Simulation summary

| formula | space group | case | method | remark | result |
|---|---|---|---|---|---|
| trigonal Hf₃Zr₃IrSb₂ | P31m | neutral antisite Zr on the Hf sublattice (Zr_Hf), 27-atom cell | vdW-DF3-opt1 | - | near-Fermi-level density of states (DOS, window half-width ≈ 0.4 eV) 0.781 states/eV per atom |
| orthorhombic K₃HWOS₄ | Pmn2₁ | - | HSE06 | - | lattice constant a 9.697 angstrom; unit cell dimension b 6.471 angstrom; lattice parameter c 8.242 angstrom |
| (11-20) trigonal PbSn₂S₃ surface | P-3m1 | 6.1 Å film | PET-MAD-S 1.6 (machine-learned potential) | - | surface formation energy 0.5 J/m^2 |
| (100) orthorhombic VPtB surface | Cmcm | 9.3 Å film | HSE06 | doubtful: it includes the strain energy of another functional's geometry | surface formation energy 3.0 J/m^2 |
| GeSi6 | R-3m | Al substituting for Ge, 1 in 8 | HSE06 | doubtful | theoretical max. energy gap near EF 0.776 eV; total spin moment per cell 0.000 μ_B; largest local spin magnetic moment μ_spin 0.000 μ_B |
| Hf2Nb2S5Te3 | Pm | - | rev-vdW-DF2 | - | near-Fermi-level density of states (DOS, window half-width ≈ 0.4 eV) 0.499 states/eV per atom |
| MoCuAl10 | P-1 | neutral Al vacancy (next to 9 Al and 3 Cu), 36-atom cell | HISS | - | near-Fermi-level density of states (DOS, window half-width ≈ 0.4 eV) 0.377 states/eV per atom |
| trigonal K₂PbSnAs₂ | P3m1 | - | r2SCAN | - | average volume per atom 32 Å³/atom |
| orthorhombic ZrSnS₄ | Pmn2₁ | substitutional In on the Sn site (In_Sn), 1 in 4 | rev-vdW-DF2 | - | energy of substitution 0.6 eV |
| (10-10) hexagonal NbIrIn surface | P-62m | 13.3 Å film | r2SCAN | - | theoretical band gap 0.0 eV |
| (010) orthorhombic YPtAg surface | Cmcm | 4.8 Å film | r2SCAN | - | surface formation energy 1.6 J/m^2 |
| orthorhombic Ca₂Pt₃CuAl₄ | C222 | substitutional Ni on the Al site (Ni_Al) (site 1 of 3), 1 in 12 | r2SCAN | - | near-Fermi-level density of states (DOS, window half-width ≈ 0.4 eV) 0.466 states/eV per atom |
| (110) cubic MgZrPdAg surface | F-43m | 4.6 Å film | PBEsol | - | surface formation energy 1.4 J/m^2 |
| monoclinic Cu₄Cd₂Ge₂SeSTe₆ | Cm | - | HSE06 | - | theoretical band gap 0.8 eV |
| Zr3Nb2Ge3 | P63/mcm | neutral Ge vacancy, 32-atom cell | HSE12 | - | near-Fermi-level density of states (DOS, window half-width ≈ 0.4 eV) 0.417 states/eV per atom |
| monoclinic La₂Zn₃Ag₅ | C2 | - | r2SCAN | - | mass per unit volume 7.856 g/cm3; average nearest-neighbor distance 2.727 angstrom; lattice constant a 11.05 angstrom; unit cell dimension b 6.648 angstrom; lattice parameter c 5.830 angstrom; ∠(a, c) of the conventional cell 90.34 deg |